Simulation summary

Cu4Zn2Ge2S4Te3Se (space group P1, triclinic)
functional: DFT-HSE06
calculated bandgap energy: 1.07 eV

Nb4CrSi3 (space group I4/mcm), (101) surface, 4.4 Å film
functional: DFT-HSE06
calculated bandgap energy: 0.00 eV

Zr2NiZn3, (10-10) slab, around 9 Å in thickness, indices relative to the ordered structure's axes, outermost Zn exchanged for Hg
functional: DFT-HSE06
calculated bandgap energy: 0.00 eV

OsTe2 (space group Pnnm)
functional: DFT-HSE06
calculated bandgap energy: 1.16 eV

VW3Cr4 (110) (space group P4/mmm, tetragonal), 8.4 Å thin film
functional: DFT-r2SCAN
calculated bandgap energy: 0.00 eV

Ta3W4Mo2 (0001) (space group P-3m1, trigonal), 16.5 Å thin film
functional: DFT-PBEsol
calculated bandgap energy: 0.00 eV

Ru2RhAl3 (10-10) (space group P-3m1, trigonal), 10.9 Å thin film
functional: HSE12s
calculated bandgap energy: 0.00 eV

SrYAgSTe2 (010) (space group Cmcm, orthorhombic), 14.3 Å thin film
functional: DFT-PBEsol
calculated bandgap energy: 0.89 eV